Simulation summary

Compound  Symmetry  Case  Method  Remark  Result
4H-SiC  -  Al on the C site, ground-state structure at each charge state q  DFT (r2SCAN)  the same atoms are lower as another defect; the spin is unsure; not checked against measurements  (0/+) thermodynamic transition level above the valence band edge 1.10 eV; pressure dependence of the (+1/0) level above E_V, d(E_T − E_V)/dP 8 meV/GPa; pressure coefficient of the depth of the (+1/0) charge transition level below the conduction band edge -6 meV/GPa
alpha-Al2O3  R-3c  interstitial Mn  hybrid DFT (HSE06)  a lower state may be missing; less sure for a partly filled d or f shell; the host's gap may be too narrow; this method missed its lab check  (3+/4+) thermodynamic transition level above the valence band edge 0.88 eV; (3+/4+) thermodynamic transition level below the conduction band edge 7.23 eV; (2+/3+) thermodynamic transition level above the valence band edge 2.87 eV; (2+/3+) thermodynamic transition level below the conduction band edge 5.24 eV; (+/2+) thermodynamic transition level above the valence band edge 4.83 eV; (+/2+) thermodynamic transition level below the conduction band edge 3.28 eV
rock-salt MgO  -  interstitial H atom complexed with B on the Mg site, ground-state structure at each charge state q  DFT (r2SCAN)  not checked against measurements  (0/2+) thermodynamic transition level above the valence band edge 2.47 eV; pressure dependence of the (+2/0) level above E_V, d(E_T − E_V)/dP -8 meV/GPa; pressure coefficient of the depth of the (+2/0) charge transition level below the conduction band edge 69 meV/GPa
zinc-blende BP  F-43m  interstitial C  G0W0@r2SCAN + r2SCAN relaxation energies  a lower state may be missing; not converged with the cell's size; not checked against measurements  (0/+) thermodynamic transition level above the valence band edge 1.18 eV; (-/0) thermodynamic transition level above the valence band edge 1.78 eV
W-substitutional La in freestanding ML 2H-WSe2  -  -  r2SCAN+rVV10  such values missed their lab check  (2-/-) thermodynamic transition level above the valence band edge 1.61 eV; (2-/-) thermodynamic transition level below the conduction band edge 0.09 eV; defect level ε(-1/-2) with respect to the vacuum level -3.73 eV
anatase TiO2  -  interstitial Pd atom  r2SCAN with HSE06 band edges  a lower state may be missing; less sure for a partly filled d or f shell; an unsure finite-size correction; the host's gap is unsure  (2+/4+) thermodynamic transition level above the valence band edge 1.39 eV; (2+/4+) thermodynamic transition level below the conduction band edge 2.25 eV
tetragonal rutile SnO2  -  vacancy on the Sn sublattice complexed with F on the O site, ground-state structure at each charge state q  hybrid DFT (HSE06)  not checked against measurements  (3-/2-) thermodynamic transition level above the valence band edge 2.14 eV; pressure dependence of the (-2/-3) level above E_V, d(E_T − E_V)/dP 7 meV/GPa; pressure coefficient of the depth of the (-2/-3) charge transition level below the conduction band edge 48 meV/GPa
alpha-quartz SiO2  P3221  Al on Si's site next to a vacancy of O, in its lowest form at each charge  hybrid DFT (HSE06)  its two charges lie on unlike sites or axes; not checked against measurements  (-/+) thermodynamic transition level above the valence band edge 3.93 eV
amorphous indium zinc oxide (In:Zn = 2:1 in atomic ratio) with interstitial oxygen  -  at a site where it rests at charge 0 as a peroxide ion, with O bonded to Zn at 2.02 Å, In at 2.31 Å, and O bonded to In at 2.12 Å, Zn at 2.15 Å, Zn at 2.16 Å  hybrid DFT (HSE06)  a learned potential made the glass; not checked against measurements, and a related check on crystals missed; one site in one model  (2-/0) thermodynamic transition level above the valence band edge 1.35 eV
α-Si3N4  P31c  Bi on Si's site, on the 6c site with 4 N neighbours at a mean 1.74 Å  hybrid DFT (HSE06)  spin-orbit coupling matters here, and is left out; a charge may not be stable; an unsure finite-size correction; the carriers may be the host's own; the host's gap may be too narrow; this method missed its lab check  (5-/3-) thermodynamic transition level above the valence band edge 5.89 eV; (5-/3-) thermodynamic transition level below the conduction band edge 0.24 eV
O_i in a-In-Ga-Zn-O (In:Ga:Zn = 1:3:2)  -  where the defect of charge 0 is a peroxide species, first O coordinated to Ga at 1.87 Å and Zn at 2.03 Å, second to Zn at 2.13 Å and In at 2.20 Å  DFT (r2SCAN)  a learned potential made the glass; not checked against measurements, and a related check on crystals missed; one site in one model; includes a lasting rearrangement of the glass  (2-/0) thermodynamic transition level above the valence band edge 0.76 eV
InSb-I  -  interstitial Na atom  r2SCAN+rVV10 with HSE06 band edges + a hydrogenic model with r2SCAN's band mass  an unsure finite-size correction; a lower state may be missing; spin-orbit coupling matters here, and is left out; this method missed its lab check  (0/+) thermodynamic transition level above the valence band edge 0.36 eV; (0/+) thermodynamic transition level below the conduction band edge 0.00 eV